Ca3Ir4Sn4 (I-43m), (001) surface, 8.0 Å film
functional: r2SCAN
average distance from each atom to its closest neighbor: 2.747 angstrom
distance between the top and bottom atomic planes of the slab: 7.311 angstrom
shortest nearest-neighbor distance: 2.525 angstrom

LaNiO3 (R-3c), V substituting for Ni, 12.5% V
functional: PBEsol
spin polarisation of the electronic states near the Fermi level: -8.01 %
total spin moment per cell: 3.349 μ_B
largest atomic spin magnetic moment: 0.774 μ_B

Ba₅Mg₄In₄ (#2), neutral missing Ba atom (4-fold site), supercell size: 26 atoms
functional: HSE06
mean density of states in a window of roughly ±0.4 eV centred on E_F: 0.673 states/eV per atom

BaPdZnAl (#160), neutral Zn antisite on the Al site, 32 atoms per supercell, pure elements as reference
functional: r2SCAN+SOC
formation enthalpy: 0.28 eV

Hf₆PtAl₂ (#189), neutral missing Hf atom (12-fold site), supercell size: 27 atoms
functional: PBEsol
mean density of states in a window of roughly ±0.4 eV centred on E_F: 0.899 states/eV per atom

Mn₂ZnGa (#225), (1 1 0) face, 8.3-Å-thick slab
functional: HSE06
calculated band gap E_g: 0.00 eV

TaIr (Pmma)
functional: HSE06
calculated band gap E_g: 0.00 eV

Li₄ZnN₂ (#166)
functional: HSE06
volume: 10.2 Å^3/atom

V₂MoCr (#225), (1 1 0) face, 10.5-Å-thick slab
functional: HSE06
WF: 4.75 eV

ordered PtS₁.₂₅Te₀.₇₅ (#6)
functional: r2SCAN+rVV10
unit cell dimension a: 6.448 angstrom
b: 3.739 angstrom
lattice parameter c: 10.49 angstrom

Na₃LiWO₅ (#2), (1 1 0) face, 8.7-Å-thick slab
functional: PBEsol
electron affinity χ: 1.54 eV

SbS2 (C2/m)
functional: HSE06+D3(BJ)
calculated maximum bandgap in the neighbourhood of the Fermi energy: 1.556 eV
calculated gap between the highest occupied and lowest unoccupied levels: 1.556 eV

Hf₄Ta₄TeSe₃ (#107)
functional: r2SCAN+SOC
mean density of states in a window of roughly ±0.4 eV centred on E_F: 0.552 states/eV per atom

Y₅PdCu₄ (#123)
functional: r2SCAN
unit cell dimension a: 3.487 angstrom
lattice parameter c: 17.18 angstrom
calculated density: 6.397 g/cm^3
average distance from each atom to its closest neighbor: 3.000 angstrom
shortest nearest-neighbor distance: 2.995 angstrom

HfSn₃S₄Se₄ (#156), neutral missing S atom (site 1 of 4), supercell size: 36 atoms
functional: r2SCAN+D3(BJ)
mean radial shift ⟨Δr⟩ of the defect's first neighbours (negative if inward): 0.338 angstrom
maximum atomic displacement in the host lattice: 0.361 angstrom

VAu (P21/m), (100) surface, 8.2 Å film
functional: PBEsol
surface energy σ: 1.58 J/m²